Calculated properties

InGaZnO<sub>4</sub> (amorphous), In atom (bonded to 4 O and 1 H; to 5 O without the defect; 2.19 Å from the defect) at an O vacancy holding two H (charge 0; as two H on metals; the missing O was bonded to 1 In, 1 Ga and 1 Zn; nearest metals Ga at 1.8 Å, Zn at 2.2 Å, In at 2.3 Å, Zn at 2.8 Å and Ga at 3.6 Å) by HSE06 on r²SCAN geometries (remark: such values missed their lab check, which had only other elements; a learned potential made the glass; includes a lasting rearrangement of the glass) -> C_Q(¹¹⁵In) -386 MHz